## the reaction Al(N(CH3)2)* + H* → Al* + HN(CH3)2* on Al-terminated RuAl(100)
r²SCAN+rVV10//rev-vdW-DF2 results
remark: the same calculation in rev-vdW-DF2 missed its lab check
activation energy relative to the separately adsorbed reactants: 1.70 eV

## Si(100)-(2×1), with one H on each dimer atom, carrying the product of Mo(CO)6 → Mo(CO)5* + CO, H2 adsorbed, 1.18 nm² cell
transition-state theory on ωB97M-V//r²SCAN+rVV10 results
remark: not checked against measurements
Arrhenius activation energy Ea,des for desorption of the intact molecule, T = 250 °C: 0.01 eV
log10[k_des,mol (s⁻¹)] at 150 °C: 11.9
log10[k_des,mol (s⁻¹)] at 250 °C: 12.0
log10[k_des,mol (s⁻¹)] at 350 °C: 12.0
log10[k_des,mol (s⁻¹)] at 450 °C: 11.9

## model SiOCH: methylated a-SiO2, 2.8 Si-CH3 nm⁻², 1.4 OH nm⁻², reaction OH* + aniline → NHPh* + H2O, at a gas pressure of 10 Pa, in a 1.45 nm² simulation cell
transition-state theory on r²SCAN+rVV10 results
remark: not checked against measurements; one patch of a glass that a learned potential made; the slab may have a lower form; with estimated vibrations
EA (Arrhenius) for volatile product desorption at 250 °C: 0.41 eV
log₁₀ of the Arrhenius prefactor for desorption of the gaseous reaction product, in s⁻¹, at 250 °C: 16.6
log10 of the desorption rate constant of the gaseous product in s⁻¹ at 250 °C: 12.6

## monoclinic HfO2 (space group P2_1/c), defect pair of substitutional C on the O site and substitutional N on the O site, charge 0, spin 1/2, on the O site with 4 Hf at a mean 2.20 Å and the O site with 3 Hf at a mean 2.08 Å, about C1 symmetry, nucleus: O with 3 Hf at 2.02 to 2.14 Å, 2.92 Å from the atom with the most spin
hybrid DFT (HSE06) results
remark: this charge is never the stable one; the sign means little, as η is near 1
electric quadrupole interaction constant eQV_zz/h of O-17: -0.59 MHz
η: 0.94

## O2_ad on the rhodium (111) facet already bearing Cp ligands at a surface density of 1.3 nm⁻², supercell area of 1.57 nm²
rev-vdW-DF2 results
remark: this method missed its lab check on clean surfaces
adsorption energy E_ads (negative = bound): -1.83 eV

## the reaction IrH(PF3)4(g) + 1/6 CH3CH(CH3)OH(g) → Ir(s) + 4 PF3(g) + 1/2 CH4(g) + 1/6 H2O(g)
RPBE//rev-vdW-DF2 results
remark: this method missed its lab check, putting depositions too far uphill
ΔE_elec of reaction: 1.29 eV
reaction free energy ΔG(T = 200 °C, pi = 1 bar for each gas): -1.57 eV
reaction free energy ΔG(T = 300 °C, pi = 1 bar for each gas): -2.11 eV
reaction free energy ΔG(T = 400 °C, pi = 1 bar for each gas): -2.65 eV

## hexagonal GaN, vacancy on the N sublattice, charge 0, spin 1/2, about Cs symmetry, nucleus: Ga with 4 N at 1.94 to 1.96 Å, 6.05 Å from the atom with the most spin, mean of 2 alike
DD-PBE0 on HSE06 geometries results
⁶⁹Ga nuclear quadrupole coupling eQV_zz/h: 3.16 MHz
site spin magnetisation (Voronoi-cell integration): 0.005 electrons

## one Sb atom on a free-standing pristine MoTe2 monolayer with the trigonal prismatic 1H structure
r²SCAN+rVV10 results
remark: not checked against measurements
Eb for penetration through the sheet, from the landing site: 2.88 eV